Simulation summary

## 4H-SiC (P63mc), B on Si's site next to interstitial C, 4H polytype, charge 0, spin 1/2, on the hexagonal site of Si, about Cs symmetry, nucleus: Si with 4 C at 1.87 to 1.94 Å, 2.94 Å from the atom with the most spin, mean of 2 alike
HSE06 results
remark: the isotropic part lacks core polarization
²⁹Si isotropic hf coupling (Axx + Ayy + Azz)/3: -85.1 MHz
²⁹Si dipolar hyperfine coupling T (A∥ = a_iso + 2T): -5.62 MHz

## diamond cubic Si, Cu–Zn complex (Cu_i–Zn_Si), charge +1, spin 1, about C3v symmetry, nucleus: Si with 1 Zn at 2.27 Å and 3 Si at 2.33 Å, 4.11 Å from the atom with the most spin
HSE06 results
remark: the ground state is unsure; probably depends on the cell's size; the isotropic part lacks core polarization
²⁹Si isotropic hf coupling (Axx + Ayy + Azz)/3: 6.37 MHz
²⁹Si dipolar hyperfine coupling T (A∥ = a_iso + 2T): 0.92 MHz

## β-Si3N4, Fe in an interstitial position, charge +1, spin 3/2, about S6 symmetry, nucleus: Si with 4 N at 1.72 to 1.76 Å, 3.47 Å from the atom with the most spin, mean of 6 alike
r²SCAN on HSE06 geometries results
remark: the isotropic part lacks core polarization
²⁹Si isotropic hf coupling (Axx + Ayy + Azz)/3: 1.10 MHz
²⁹Si dipolar hyperfine coupling T (A∥ = a_iso + 2T): -0.35 MHz

## quartz (SiO2) (P3_221), Cu incorporated on the Si sublattice, charge -2, spin 1/2, about C2 symmetry, nucleus: Si with 4 O at 1.55 to 1.65 Å, 3.12 Å from the atom with the most spin, mean of 2 alike
r²SCAN on HSE06 geometries results
remark: the isotropic part lacks core polarization
²⁹Si isotropic hf coupling (Axx + Ayy + Azz)/3: 2.89 MHz
²⁹Si dipolar hyperfine coupling T (A∥ = a_iso + 2T): 0.64 MHz